| crystal | space group | case | functional | remark | result | expt. |
|---|---|---|---|---|---|---|
| LaGaTeS | Pm, No. 6 | - | r2SCAN | - | E_f -1.40 eV per atom | - |
| TiTaIr2Co4 | Pmm2, No. 25 | neutral cobalt antisite on the titanium site, 32 atoms/cell | PBEsol | - | electronic DOS in a window of about ±0.4 eV centered on the Fermi energy 1.105 states/eV per atom; spin polarisation in the vicinity of the Fermi level -3.89 %; net spin magnetic moment per cell 5.425 Bohr magnetons; highest spin magnetic moment among all atomic sites 1.760 Bohr magnetons | - |
| La2FeIn8 | P4/mmm, No. 123 | manganese at the iron position, site fraction 1/4 | PBEsol | not the ground state | electronic DOS in a window of about ±0.4 eV centered on the Fermi energy 0.613 states/eV per atom; spin polarisation in the vicinity of the Fermi level -29.32 %; net spin magnetic moment per cell 6.628 Bohr magnetons; highest spin magnetic moment among all atomic sites 3.140 Bohr magnetons | - |
| HfPdAu2(001) surface | Pmmn, No. 59 | 5.0 Å thick | MS0 | doubtful | work function 4.71 eV | - |
| Pb2CdSe2Te(010) surface | Immm, No. 71 | 12.1 Å thick | PBEsol | - | VBM depth below vacuum 4.28 eV | - |
| alpha-PbO2-type SnO2(110) surface | - | 11.0 Å thick | r2SCAN | - | EA 5.71 eV | SnO2 (P42/mnm): electron affinity = 4.9 eV |
| Pd5Au4Ag2 | P-1 | (100) surface, 4.8 Å film | EAM (force field) | - | specific surface energy 1.50 J m⁻² | - |
| Pd4CuSn(010) surface | C2/m, No. 12 | 8.6 Å thick | HSE06 | - | electronic DOS in a window of about ±0.2 eV centered on the Fermi energy 0.294 states/eV per atom | - |
| MgPb3S2Se2(11-20) surface | R3m, No. 160 | 4.1 Å thick | r2SCAN | - | computed smallest valence-to-conduction band gap at the same k-point 2.665 eV | - |
| Ag6InAl | P4/mmm, No. 123 | neutral aluminum-site vacancy, 32-atom cell, chemical potentials of the pure elements | r²SCAN+rVV10+SOC | - | E_f 0.89 eV | - |
| Zr2TiGeO8 | C2/m | neutral Ge-on-Zr antisite, 36-atom cell | DD-r²SCANH | - | computed largest energy gap near the Fermi level 3.879 eV; computed highest occupied to lowest unoccupied eigenvalue gap 3.879 eV | - |
| KAsF6 | C2/m, No. 12 | - | PBEsol | - | E_f -2.45 eV per atom | - |